{"formula": "C3Ti2Zr2", "sg": "C2/m", "xc": "DFT (r2SCAN)", "shear elastic modulus [GPa]": 140, "Young modulus [GPa]": 336}
{"formula": "B2S6Sr3", "sg": "C2/c", "xc": "DFT (r2SCAN)", "shear elastic modulus [GPa]": 22, "Young modulus [GPa]": 56}